compound  system  method  remark  initial-state chemical shift of the In 1s binding energy from its mean in the defect-free film [eV]  initial-state In 1s core-level binding energy shift relative to the same atom in the defect-free structure [eV]
reduced-density amorphous InGaZnO$_{4}$ (ρ = 5.24 g cm⁻³)  In atom (bonded to 6 O; 3.98 Å from the defect) at an O vacancy holding two H (charge 0; as two H on metals; the missing O was bonded to 1 In, 1 Ga and 1 Zn; nearest metals Ga at 1.7 Å, Zn at 1.8 Å, In at 2.7 Å, Zn at 2.8 Å and In at 3.5 Å)  r2SCAN meta-GGA  not checked against measurements; a learned potential made the glass; with the core hole its sign may differ  -0.17  -0.05